First-principles data

[rev-vdW-DF2] WC-type zirconium monotelluride, tungsten at the zirconium position (W_Zr), 1/18 substitution (remark: doubtful: it includes the strain energy of another functional's geometry): energy of substitution = 4.3 eV
[MEAM (force field)] Co1 Fe1 Ni2 in P-3m1, (11-20) surface, thickness t = 4.9 Å: specific surface energy = 2.1 J/m2
[HSEsol] Fe11 Si1 in C2/m, osmium at the iron position (Os_Fe) (site 1 of 5), 1/33 substitution: density of states within about 0.4 eV of the Fermi energy = 0.386 states/eV per atom, spin polarization around the Fermi energy = -38.83 %, total spin magnetic moment of the cell = 90.32 μB, maximum local spin moment = 3.084 μB
[PET-MAD-S 1.6+D3(BJ) (machine-learned potential)] Hf2 S4 Se2 Sn1 in Cm, freestanding sheet, 2-layer: cleavage energy Ecl = 0.3 J/m2
[r²SCAN+D4] Ag1 Au2 Sr1 Zn2 in P-3m1, (11-20) surface, thickness t = 4.5 Å: specific surface energy = 1.0 J/m2
[r2SCAN] Nb1 Pt3 Rh1 in Cmcm, (001) surface, thickness t = 7.7 Å: work function = 5.0 eV
[MS-PBEl] Cl2 Hf1 Te2 in C2/m, (001) surface, thickness t = 12.9 Å: IP = 5.1 eV
[PBEsol] Mn1 Sb1 Ti1 in P63/mmc, (11-20) surface, thickness t = 4.5 Å (remark: doubtful): ⟨dNN⟩ = 2.654 Å, extent of the slab's atomic coordinates along the surface normal = 2.964 Å, shortest nearest-neighbor distance = 2.593 Å
[TPSS] InB5P3As3 in Cm: density of states within about 0.4 eV of the Fermi energy = 0.114 states/eV per atom
[r²SCAN+D3(BJ)] S2 Se2 Sn1 V1 in Pm, freestanding sheet, 2-layer: cleavage energy Ecl = 0.4 J/m2
[r2SCAN] Fe3 Ni8 Pt1 in P2/m, neutral vacancy on the nickel sublattice (V_Ni) (site 1 of 5), 24 atoms/cell: average outward relaxation of the first-neighbor shell around the defect = -0.023 Å, maximum atomic displacement in the host lattice = 0.119 Å
[PBEsol] Co1 La2 O6 Rh1 in R-3, (11-20) surface, thickness t = 5.6 Å: work function = 4.7 eV
[r2SCAN] Al2 Hf2 Ir2 Mn1 Pt1 in P-4m2: V/N = 15 Å3/atom
[PBEsol] Cu2 Mg1 Sc1 in P63/mmc: B0 = 88 GPa
[PBEsol] MnCo2Ni4Pt in Fmm2: V/N = 11 Å3/atom
[PBEsol] H1 Pd3 Tl1 in Pm-3m, neutral vacancy on the hydrogen sublattice (V_H), 40 atoms/cell: density of states within about 0.4 eV of the Fermi energy = 0.316 states/eV per atom